Simulation summary

formula	space group	system	method	remark	result
tetragonal HfSnO$_4$	#113	(100) surface plane, 7.3 Å thick film	GGA-PBEsol	-	ionization potential (IP) 7.80 eV
rhombohedral ScInGa$_2$O$_6$	#146	-	GGA-PBEsol	-	electron band mass 0.28 mₑ
TaPO5	P4/nmm	(100) surface, 6.5 Å film	vdW-DF-cx	doubtful: it includes the strain energy of another functional's geometry	surface energy 1.38 J/m2
TiZnTe4	P2/m	-	LDA	doubtful: it includes the strain energy of another functional's geometry	E$_{form}$ -0.30 eV atom⁻¹
trigonal PtPBr	#156	O dopant on a P site (O$_\text{P}$), 1/9 substitution	rev-vdW-DF2	-	near-Fermi-level density of states (DOS, window half-width ≈ 0.4 eV) 0.229 states/eV per atom
scheelite ZrGeO$_4$	-	(001) surface plane, 10.5 Å thick film	GGA-PBE	-	electron affinity (EA) 3.57 eV
orthorhombic TiTaAl$_4$	#38	(010) surface plane, 7.9 Å thick film	optB88-vdW	-	work function φ 4.58 eV
monoclinic Na$_2$CoRuO$_4$	#12	(010) surface plane, 6.1 Å thick film	GGA-PBE	-	electron affinity (EA) 3.38 eV
GaTe	-	sheet	r²SCAN+rVV10	-	calculated largest energy gap near the Fermi level 1.700 eV; calculated energy gap between occupied and unoccupied states 1.700 eV
hexagonal NaBi$_3$	#194	neutral Bi vacancy (V$_\text{Bi}$), 24-atom host supercell	PBE+D3(BJ)	-	near-Fermi-level density of states (DOS, window half-width ≈ 0.4 eV) 0.461 states/eV per atom
cubic YHfNi$_4$	#216	-	GGA-PBE	-	cell volume per atom 14.6 Å³ per atom
tetragonal RuNiAl$_2$	#123	(110) surface plane, 4.2 Å thick film	r²SCAN	-	work function φ 4.82 eV
monoclinic ZrMoTe$_4$	#11	-	r²SCAN	doubtful: it includes the strain energy of another functional's geometry	E$_{form}$ -0.60 eV atom⁻¹
Nb2CN	P-3m1	-	GGA-PBEsol	-	a-axis length 3.013 angstrom; length of lattice vector c 5.428 angstrom; theoretical density 8.242 g/cm^3; average nearest-neighbor distance 2.198 angstrom; shortest nearest-neighbor distance 2.190 angstrom
tetragonal AgO$_4$I	#121	(110) surface plane, 3.7 Å thick film	GGA-PBE	-	average nearest-neighbor distance 1.882 angstrom; film thickness (nucleus to nucleus) 2.918 angstrom; shortest nearest-neighbor distance 1.797 angstrom
tetragonal BaAu$_2$O$_4$	#88	-	B3LYP	-	calculated electronic band gap 3.28 eV